HSE06 run on CaAuZn2, (010) thin film, about 10 Å thick (on the ordered crystal's own axes), with Sr for the outermost Ca finished: computed energy gap = 0.00 eV
r2SCAN run on orthorhombic Sn4C2AsSe in Amm2 finished: computed energy gap = 0.00 eV
v2-sregTM run on orthorhombic Pd6Al5(001) slab in Immm, 6.4 Å film finished: computed energy gap = 0.00 eV
PBEsol run on tetragonal Sc2Cu2Sn(101) slab in P4/mbm, 4.7 Å film finished: computed energy gap = 0.00 eV
HSE06 run on monoclinic NiAuSn3(100) slab in P21/c, 13.1 Å film finished: computed energy gap = 0.00 eV
r2SCAN run on trigonal Cu2AsCl(11-20) slab in P3m1, 6.6 Å film finished: computed energy gap = 0.00 eV
HSE06+D3 run on orthorhombic ScSeCl in Pmmn, two-dimensional crystal, 3 layers finished: computed energy gap = 2.39 eV
EV93 run on trigonal TiVN(11-20) slab in P3m1, 4.3 Å film finished: computed energy gap = 0.00 eV
r2SCAN run on tetragonal TiGa(001) slab in I41/amd, 14.4 Å film finished: computed energy gap = 0.00 eV
HSE06 run on orthorhombic Sn2STe in Pmc21 finished: computed energy gap = 0.60 eV
HSE06 run on monoclinic LiBa2AlS4(100) slab in P21/m, 13.7 Å film finished: computed energy gap = 2.88 eV
HSE12 run on trigonal Na3ScBr6 in P-31c finished: computed energy gap = 5.35 eV
HSE06 run on orthorhombic La2PtPd2(010) slab in Immm, 13.3 Å film finished: computed energy gap = 0.00 eV
HSE12 run on triclinic BaSiTe3(001) slab in P-1, 7.9 Å film finished: computed energy gap = 2.18 eV
r2SCAN run on orthorhombic VCu3Ru5 in Imm2 finished: computed energy gap = 0.00 eV
PBEsol run on rhombohedral Rh6Al6Si2Ge in R-3 finished: computed energy gap = 0.00 eV
HSE06 run on monoclinic NbMo3Co4Si4 in Pm finished: computed energy gap = 0.00 eV
HSE06 run on monoclinic Sc5Fe(100) slab in C2/m, 15.3 Å film finished: computed energy gap = 0.00 eV
LDA run on trigonal MnSeTe in P3m1, two-dimensional crystal, 2 layers finished: computed energy gap = 0.00 eV
HSE06 run on orthorhombic CsNaPtAs2(100) slab in Cmcm, 10.2 Å film finished: computed energy gap = 0.86 eV
r2SCAN run on monoclinic HfTiNi2Ge2 in Cm finished: computed energy gap = 0.70 eV
HISS run on orthorhombic Ba2AuCu in Amm2 finished: computed energy gap = 0.00 eV
HISS run on tetragonal Ta5W4(110) slab in I4/mmm, 13.7 Å film finished: computed energy gap = 0.00 eV
PBEsol run on MgLa2IrO6, (010) film, about 8 Å thick finished: computed energy gap = 0.00 eV